Simulation summary

Task: estimate the PBEsol on HSE06 geometries result for B on Si's site next to F on O's site in HfSiO4 [I41/amd] (charge -1, spin 1/2, about Cs symmetry, nucleus: Si with 4 O at 1.65 to 1.70 Å, 2.55 Å from the atom with the most spin) (remark: this charge is never the stable one; the isotropic part lacks core polarization).
Answer: isotropic HFCC of ²⁹Si -129 MHz and ²⁹Si anisotropic HFCC A_aniso (A∥ = A_iso + 2A_aniso) -14.5 MHz

Task: estimate the HSE06 result for the Cr_i-Ga_Si associate in Si-I (charge +1, spin 2, about Cs symmetry, nucleus: Si with 4 Si at 2.33 to 2.41 Å and 1 Cr at 2.54 Å, 2.54 Å from the atom with the most spin) (remark: the isotropic part lacks core polarization).
Answer: isotropic HFCC of ²⁹Si 8.62 MHz and ²⁹Si anisotropic HFCC A_aniso (A∥ = A_iso + 2A_aniso) -0.74 MHz

Q: What does DD-PBE0 on HSE06 geometries give for the Mg_Si-C_N associate in beta-Si3N4 (charge 0, spin 1/2, on the N site with 3 Si at a mean 1.73 Å, about C1 symmetry, nucleus: Si with 3 N at 1.71 to 1.73 Å and 1 C at 1.91 Å, 1.91 Å from the atom with the most spin, the higher in isotropic coupling's size of 2 such) (remark: the isotropic part lacks core polarization)?
A: The isotropic HFCC of ²⁹Si is 30.2 MHz and the ²⁹Si anisotropic HFCC A_aniso (A∥ = A_iso + 2A_aniso) is -1.95 MHz.

Task: estimate the DD-PBE0 on HSE06 geometries result for Co on Si's site in 3C-SiC [F-43m] (3C polytype, charge 0, spin 1/2, about Cs symmetry, nucleus: Si with 4 C at 1.87 to 1.89 Å, 3.13 Å from the atom with the most spin, mean of 2 alike) (remark: the isotropic part lacks core polarization).
Answer: isotropic HFCC of ²⁹Si -21.1 MHz and ²⁹Si anisotropic HFCC A_aniso (A∥ = A_iso + 2A_aniso) -1.67 MHz

Q: What does HSE06 give for vanadium (V, which isn't a vacancy) on Si's site in Si2N2O [Cmc21] (charge -2, spin 3/2, about C1 symmetry, nucleus: Si with 1 O at 1.64 Å and 3 N at 1.65 to 1.75 Å, 3.1 Å from the atom with the most spin) (remark: the isotropic part lacks core polarization)?
A: The isotropic HFCC of ²⁹Si is -9.15 MHz and the ²⁹Si anisotropic HFCC A_aniso (A∥ = A_iso + 2A_aniso) is -0.59 MHz.